Calculated properties

| compound | method | remark | result |
|---|---|---|---|
| Cl on S's site in free-standing monolayer 2H-WS2 | rev-vdW-DF2 | not checked against measurements | formation energy when neutral (from Cl2 gas and α-S) 1.55 eV |
| in-plane Mo_Te + V_Te pair in a suspended 2H-MoTe2 monolayer | r2SCAN+rVV10 | the same atoms are lower as another defect; not checked against measurements | formation energy when neutral (from bcc Mo and solid Te) 6.17 eV; formation energy when neutral (Mo-rich) 5.50 eV; formation energy when neutral (Te-rich) 6.83 eV |
| in-plane C_S + V_S pair in a suspended 2H-MoS2 monolayer | rev-vdW-DF2 | not checked against measurements | formation energy when neutral (from graphite and α-S) 6.61 eV |
| oxygen substituting for boron next to an adsorbed hydrogen atom in suspended monolayer h-BN | rev-vdW-DF2 | the same atoms are lower as another defect; depends on the cell's size; not checked against measurements | formation energy when neutral (from O2 gas, H2 gas and α-B) 5.03 eV |
| Sb on Se's site in free-standing monolayer 2H-WSe2 | rev-vdW-DF2 | a lower bound, as the guest's own compounds aren't counted; not checked against measurements | formation energy when neutral (W-rich, with Sb from solid Sb) 1.45 eV; formation energy when neutral (Se-rich, with Sb from solid Sb) 2.19 eV |
| NH_Se defect in free-standing single-layer 2H-MoSe2 | rev-vdW-DF2 | not checked against measurements | formation energy when neutral (from N2 gas, H2 gas and solid Se) -0.09 eV |